r2SCAN gives an In atom (neighbours O at 2.01, 2.08, 2.23 and 2.31 Å; H at 1.84 Å; nearest metal Ga at 3.10 Å; 1.84 Å from the defect) at an O vacancy holding two H (charge +2; as one H on metal and a hydroxyl; the missing O was bonded to 3 In; nearest metals In at 2.0 Å, In at 2.2 Å, In at 2.2 Å, Ga at 3.0 Å and Zn at 3.1 Å) in amorphous 4:2:3 indium-gallium-zinc oxide (remark: such values missed their lab check, which had only other elements; a learned potential made the glass) a quadrupole coupling C_Q of ¹¹⁵In of 305 MHz and a field-gradient asymmetry η of 0.87. LAK on r2SCAN geometries predicts that an In atom (bonded to 6 O; 3.13 Å from the defect) at interstitial H (charge +1; as a hydroxyl; nearest metals Ga at 2.4 Å, Zn at 2.6 Å, In at 2.6 Å, Ga at 2.7 Å and Zn at 2.9 Å) in amorphous 1:3:2 indium-gallium-zinc oxide (remark: such values missed their lab check, which had only other elements; a learned potential made the glass) has a quadrupole coupling C_Q of ¹¹⁵In of -134 MHz. LAK on r2SCAN geometries gives an In atom (bonded to 5 O; 3.23 Å from the defect) at an O vacancy (charge +2; the missing O was bonded to 2 In and 2 Zn; nearest metals In at 2.2 Å, Zn at 2.5 Å, Zn at 2.5 Å, In at 2.7 Å and In at 3.2 Å) in amorphous InZnO_x (In/Zn = 1/3) (remark: such values missed their lab check, which had only other elements; a learned potential made the glass) a quadrupole coupling C_Q of ¹¹⁵In of 105 MHz. r2SCAN predicts that an In atom (bonded to 6 O; 3.57 Å from the defect) at interstitial H (charge +1; as a hydroxyl; nearest metals Ga at 2.4 Å, Ga at 2.5 Å, In at 2.7 Å, Ga at 2.8 Å and In at 3.5 Å) in amorphous InGaZnO4 with a low mass density of 5.53 g cm⁻³ (remark: such values missed their lab check, which had only other elements; a learned potential made the glass) has a quadrupole coupling C_Q of ¹¹⁵In of 199 MHz and a field-gradient asymmetry η of 0.56. r2SCAN predicts that an In atom (bonded to 6 O at 2.09 to 2.29 Å) in amorphous 10:1:1 indium-gallium-zinc oxide (sample 1, generated by quenching, no defect introduced) (remark: such values missed their lab check, which had only other elements; a learned potential made the glass) has a quadrupole coupling C_Q of ¹¹⁵In of 219 MHz and a field-gradient asymmetry η of 0.42. r2SCAN predicts that an In atom (neighbours O at 2.06, 2.16, 2.17 and 2.21 Å; H at 1.78 Å; nearest metal Zn at 3.09 Å; 1.78 Å from the defect) at interstitial H (charge -1; as H on metal; nearest metals In at 1.8 Å, In at 2.3 Å, Zn at 2.4 Å, Zn at 3.0 Å and Zn at 3.1 Å) in amorphous 2:1:1 indium-gallium-zinc oxide (remark: such values missed their lab check, which had only other elements; a learned potential made the glass; usually not the lowest form at this charge) has a quadrupole coupling C_Q of ¹¹⁵In of 198 MHz and a field-gradient asymmetry η of 0.72. r2SCAN gives an In atom (with a share of the trapped electrons; neighbours O at 2.09, 2.13, 2.24, 2.30 and 2.48 Å; nearest metal In at 2.82 Å; 5.06 Å from the defect) at interstitial H (charge -1; as a hydroxyl; nearest metals In at 2.4 Å, In at 2.6 Å, In at 2.6 Å, In at 2.9 Å and In at 3.0 Å) in amorphous InZnO_x (In/Zn = 5/1) (remark: such values missed their lab check, which had only other elements; a learned potential made the glass; it may ionize in a larger cell; metals trap two of the electrons, and in HSE06 such forms are almost never as stable as charge +1; includes a lasting rearrangement of the glass) a quadrupole coupling C_Q of ¹¹⁵In of 259 MHz and a field-gradient asymmetry η of 0.72. r2SCAN predicts that an In atom (bonded to 5 O and 1 H; to 5 O without the defect; 2.17 Å from the defect) at an O vacancy holding one H (charge +1; as H on metal; the missing O was bonded to 3 In and 1 Zn; nearest metals In at 1.9 Å, In at 2.5 Å, In at 2.5 Å, Zn at 2.6 Å and In at 3.3 Å) in amorphous 5:1:3 indium-gallium-zinc oxide (remark: such values missed their lab check, which had only other elements; a learned potential made the glass; includes a lasting rearrangement of the glass; the sign means little, as η is near 1) has a quadrupole coupling C_Q of ¹¹⁵In of 248 MHz and a field-gradient asymmetry η of 0.99. HSE06 on r2SCAN geometries gives an In atom (bonded to 6 O; 3.32 Å from the defect) at an O vacancy holding one H (charge +1; as H on metal; the missing O was bonded to 1 In and 2 Ga; nearest metals Ga at 2.1 Å, Ga at 2.5 Å, In at 3.1 Å, Ga at 3.2 Å and Ga at 3.6 Å) in amorphous InGaO_x (In/Ga = 2/1) (remark: such values missed their lab check, which had only other elements; a learned potential made the glass) a quadrupole coupling C_Q of ¹¹⁵In of -240 MHz. HSE06 on r2SCAN geometries gives an In atom (bonded to 6 O; 3.47 Å from the defect) at an O vacancy (charge +2; the missing O was bonded to 1 In and 3 Zn; nearest metals Zn at 1.8 Å, Zn at 2.4 Å, Zn at 2.5 Å, Zn at 2.9 Å and In at 3.2 Å) in amorphous 5:1:6 indium-gallium-zinc oxide (remark: such values missed their lab check, which had only other elements; a learned potential made the glass) a quadrupole coupling C_Q of ¹¹⁵In of 167 MHz. r2SCAN gives an In atom (bonded to 6 O at 2.05 to 2.26 Å) in amorphous 4:1:1 indium-gallium-zinc oxide (sample 3, generated by quenching, no defect introduced) (remark: such values missed their lab check, which had only other elements; a learned potential made the glass) a quadrupole coupling C_Q of ¹¹⁵In of -126 MHz and a field-gradient asymmetry η of 0.65. r2SCAN with semicore states gives an In atom (bonded to 6 O at 2.12 to 2.37 Å) in amorphous InGaO_x (In/Ga = 1/1) (sample 4, generated by quenching, no defect introduced) (remark: such values missed their lab check, which had only other elements; a learned potential made the glass) a quadrupole coupling C_Q of ¹¹⁵In of -187 MHz. HSE06 on r2SCAN geometries gives an In atom (bonded to 6 O at 2.09 to 2.24 Å) in amorphous InGaO_x (In/Ga = 1/2) (sample 1, generated by quenching, no defect introduced) (remark: such values missed their lab check, which had only other elements; a learned potential made the glass) a quadrupole coupling C_Q of ¹¹⁵In of 179 MHz. LAK on r2SCAN geometries gives an In atom (bonded to 6 O; 3.51 Å from the defect) at an O vacancy holding one H (charge +1; as H on metal; the missing O was bonded to 3 In and 1 Zn; nearest metals Zn at 1.8 Å, In at 2.1 Å, In at 2.5 Å, In at 2.6 Å and Zn at 3.6 Å) in amorphous 3:1:2 indium-gallium-zinc oxide (remark: such values missed their lab check, which had only other elements; a learned potential made the glass) a quadrupole coupling C_Q of ¹¹⁵In of -81 MHz. HSE06 on r2SCAN geometries predicts that an In atom (bonded to 5 O at 2.03 to 2.34 Å) in amorphous In-Ga-Zn oxide (In:Ga:Zn = 2:2:1) (defect-free, quenched sample 2) (remark: such values missed their lab check, which had only other elements; a learned potential made the glass) has a quadrupole coupling C_Q of ¹¹⁵In of -204 MHz. LAK on r2SCAN geometries gives an In atom (with a share of the trapped electrons; neighbours O at 2.11, 2.21, 2.31 and 2.52 Å; nearest metal Ga at 2.56 Å; 3.98 Å from the defect) at interstitial H (charge -1; as a hydroxyl; nearest metals Ga at 2.5 Å, In at 2.7 Å, Ga at 2.8 Å, In at 3.0 Å and Zn at 3.1 Å) in amorphous In-Ga-Zn oxide (In:Ga:Zn = 1:1:2) (remark: such values missed their lab check, which had only other elements; a learned potential made the glass; the structure isn't a minimum in HSE06; metals trap two of the electrons, and in HSE06 such forms are almost never as stable as charge +1; includes a lasting rearrangement of the glass) a quadrupole coupling C_Q of ¹¹⁵In of -387 MHz and a field-gradient asymmetry η of 0.12. LAK on r2SCAN geometries gives an In atom (bonded to 5 O; 3.03 Å from the defect) at an O vacancy (charge +2; the missing O was bonded to 3 Ga; nearest metals Ga at 2.0 Å, Ga at 2.1 Å, Ga at 2.5 Å, In at 3.0 Å and Ga at 3.3 Å) in amorphous InGaO_x (In/Ga = 1/5) (remark: such values missed their lab check, which had only other elements; a learned potential made the glass; the sign means little, as η is near 1) a quadrupole coupling C_Q of ¹¹⁵In of 189 MHz. LAK on r2SCAN geometries gives an In atom (bonded to 5 O; 2.94 Å from the defect) at an O vacancy (charge +2; the missing O was bonded to 3 In; nearest metals In at 2.5 Å, In at 2.7 Å, In at 2.8 Å, In at 2.9 Å and In at 3.6 Å) in amorphous form of In2O3 (remark: such values missed their lab check, which had only other elements; a learned potential made the glass) a quadrupole coupling C_Q of ¹¹⁵In of 188 MHz. HSE06 on r2SCAN geometries gives an In atom (bonded to 5 O; 3.50 Å from the defect) at interstitial H (charge -1; as H on metal; nearest metals In at 1.8 Å, Zn at 1.9 Å, In at 2.5 Å, In at 2.8 Å and Zn at 2.8 Å) in amorphous In-Zn oxide (In:Zn = 1:1) (remark: such values missed their lab check, which had only other elements; a learned potential made the glass; usually not the lowest form at this charge) a quadrupole coupling C_Q of ¹¹⁵In of -288 MHz. LAK on r2SCAN geometries gives an In atom (bonded to 6 O; 2.87 Å from the defect) at interstitial H (charge +1; as a hydroxyl; nearest metals In at 2.5 Å, Ga at 2.7 Å, In at 2.7 Å, In at 2.9 Å and Ga at 2.9 Å) in amorphous 2:1:2 indium-gallium-zinc oxide (remark: such values missed their lab check, which had only other elements; a learned potential made the glass) a quadrupole coupling C_Q of ¹¹⁵In of -184 MHz. r2SCAN predicts that an In atom (with a share of the trapped electrons; neighbours O at 2.06, 2.21, 2.29 and 2.31 Å; nearest metal Zn at 2.61 Å; 2.68 Å from the defect) at interstitial H (charge -1; as a hydroxyl; nearest metals Zn at 2.4 Å, Zn at 2.6 Å, Zn at 2.6 Å, Ga at 2.7 Å and In at 2.7 Å) in amorphous 1:1:4 indium-gallium-zinc oxide (remark: such values missed their lab check, which had only other elements; a learned potential made the glass; the structure isn't a minimum in HSE06; it may ionize in a larger cell; metals trap two of the electrons, and in HSE06 such forms are almost never as stable as charge +1) has a quadrupole coupling C_Q of ¹¹⁵In of -351 MHz and a field-gradient asymmetry η of 0.38. HSE06 on r2SCAN geometries predicts that an In atom (bonded to 6 O; 3.81 Å from the defect) at an O vacancy (charge 0; the missing O was bonded to 1 In and 3 Zn; nearest metals In at 1.3 Å, Zn at 1.7 Å, Zn at 2.4 Å, Zn at 2.6 Å and Zn at 3.5 Å) in amorphous In-Zn oxide (In:Zn = 1:2) (remark: such values missed their lab check, which had only other elements; a learned potential made the glass) has a quadrupole coupling C_Q of ¹¹⁵In of -178 MHz. r2SCAN predicts that an In atom (bonded to 4 O; to 5 O without the defect; 2.72 Å from the defect) at an O vacancy (charge +2; the missing O was bonded to 1 In and 2 Ga; nearest metals Ga at 2.6 Å, In at 2.7 Å, Ga at 3.1 Å, Ga at 3.3 Å and Zn at 3.4 Å) in amorphous In-Ga-Zn oxide (In:Ga:Zn = 1:4:1) (remark: such values missed their lab check, which had only other elements; a learned potential made the glass; includes a lasting rearrangement of the glass) has a quadrupole coupling C_Q of ¹¹⁵In of 244 MHz and a field-gradient asymmetry η of 0.47. r2SCAN gives an In atom (bonded to 6 O; 2.73 Å from the defect) at interstitial H (charge -1; as a hydroxyl; nearest metals Zn at 2.4 Å, Zn at 2.6 Å, In at 2.7 Å, In at 2.7 Å and Zn at 2.8 Å) in amorphous 2:1:3 indium-gallium-zinc oxide (remark: such values missed their lab check, which had only other elements; a learned potential made the glass; it may ionize in a larger cell; metals trap two of the electrons, and in HSE06 such forms are almost never as stable as charge +1; includes a lasting rearrangement of the glass) a quadrupole coupling C_Q of ¹¹⁵In of -301 MHz and a field-gradient asymmetry η of 0.42.